First-principles data

At the HSE06 (partly with r2SCAN force constants) + T-matrix and Boltzmann transport level, Sn on In's site in zinc-blende InAs (F-43m) (charge +1, no free-carrier scattering, 1e20 defects/cm³) (remark: the same calculation in r2SCAN missed its lab check on dopants that give free carriers; the defect's scattering is probably a little low) shows a mean phonon-defect scattering rate from the force-constant change alone (0.5 THz) of 0.0048 ns⁻¹, a mean phonon-defect scattering rate from the force-constant change alone (1 THz) of 0.14 ns⁻¹, a mean phonon-defect scattering rate from the force-constant change alone (1.5 THz) of 4.5 ns⁻¹ and a mean phonon-defect scattering rate from the force-constant change alone (2 THz) of 13 ns⁻¹. According to LC-ωPBE, a C dangling bond back-bonded to three Si atoms near the Al$_{2}$O$_{3}$/4H-SiC(0001) interface (0.9 Å into the 4H-SiC from interface 2, the C face, (000-1), of 4H-SiC against Al2O3, total charge 0, reaction: C• + H2 → C-H + H) (remark: one path at one site in one model; the released atom ends up bonded, not free; the products have a lower arrangement; the same calculation in HSE06 missed its lab check) has an energy of the final state relative to the neutral dangling bond alone and H2 in the gas of 0.63 eV.